First-principles data

- LiAgCo2O4 [P63/mmc], (10-12) surface, no spin: r²SCAN+U γ$_{surf}$ 1.67 J/m^2
- Au6 Cd1 Y2 [I4/mmm, no. 139], (001)-oriented surface: r2SCAN meta-GGA γ$_{surf}$ 0.95 J/m^2
- rhombohedral bismuth ferrite [R3c, no. 161], (0001)-oriented surface: r²SCAN+U γ$_{surf}$ 1.06 J/m^2
- TlSr2LaO4 [P4/mmm], (001) surface: r2SCAN meta-GGA γ$_{surf}$ 0.15 J/m^2
- As2 In3 Li1 Se2 [P$\bar{4}$m2, no. 115], (001)-oriented surface: r²SCAN+rVV10 (remark: may be polar) γ$_{surf}$ 0.91 J/m^2
- Au3 Cu1 Si2 Te8 Zn2 [P2, no. 3], (100)-oriented surface: r2SCAN meta-GGA γ$_{surf}$ 0.12 J/m^2
- As2 Br1 Rb2 Zn2 [I4/mmm, no. 139], (105)-oriented surface: r2SCAN meta-GGA γ$_{surf}$ 0.33 J/m^2
- Tc2Os3C [P63/mmc], (10-12) surface: r2SCAN meta-GGA γ$_{surf}$ 2.79 J/m^2
- oxygen difluoride [Aea2, no. 41], (120)-oriented surface: r²SCAN+rVV10 γ$_{surf}$ 0.09 J/m^2
- InAl4Bi2Sb3 [C2], (101) surface: r²SCAN+rVV10 γ$_{surf}$ 0.64 J/m^2
- Au3 Sb1 Sn2 [P6$_{3}$/mmc, no. 194], (10$\bar{1}$6)-oriented surface: r²SCAN+rVV10 γ$_{surf}$ 0.76 J/m^2
- Cs2LiTaO4 [Pca21], (101) surface: r2SCAN meta-GGA (remark: perhaps lowered by a distortion) γ$_{surf}$ 0.25 J/m^2
- beryllium chloride [Pa$\bar{3}$, no. 205], (110)-oriented surface: r2SCAN meta-GGA γ$_{surf}$ 0.23 J/m^2
- CuAu-ordered copper gallium sulfide, (113)-oriented surface: r2SCAN meta-GGA γ$_{surf}$ 0.60 J/m^2
- P1 Pt1 Sb1 [P2$_{1}$3, no. 198], (110)-oriented surface: r2SCAN meta-GGA γ$_{surf}$ 1.35 J/m^2
- Ag3 Hf1 Pd2 [P4/mmm, no. 123], (116)-oriented surface: DFT (PBEsol) γ$_{surf}$ 1.51 J/m^2
- calcium silicon nitride [I$\bar{4}$2d, no. 122], (110)-oriented surface: r2SCAN meta-GGA γ$_{surf}$ 1.62 J/m^2
- Br1 Nb1 Te3 [C2/c, no. 15], (010)-oriented surface: r²SCAN+rVV10 γ$_{surf}$ 0.13 J/m^2
- As1 P3 Pb4 [R$\bar{3}$, no. 148], (0001)-oriented surface: r²SCAN+rVV10 γ$_{surf}$ 0.43 J/m^2
- niobium nitride [R$\bar{3}$m, no. 166], (01$\bar{1}$5)-oriented surface: DFT (PBEsol) γ$_{surf}$ 1.98 J/m^2
- dinickel boride [I4/mcm, no. 140], (312)-oriented surface, NSP calculation: r2SCAN meta-GGA γ$_{surf}$ 2.53 J/m^2
- wolframite-type indium niobate, (010)-oriented surface: r2SCAN meta-GGA γ$_{surf}$ 0.90 J/m^2
- C3 Ta1 Ti1 V1 [P3m1, no. 156], (01$\bar{1}$2)-oriented surface: r2SCAN meta-GGA γ$_{surf}$ 1.61 J/m^2
- Bi1 Ru1 Te1 [P2$_{1}$/c, no. 14], (001)-oriented surface: r²SCAN+rVV10 γ$_{surf}$ 1.15 J/m^2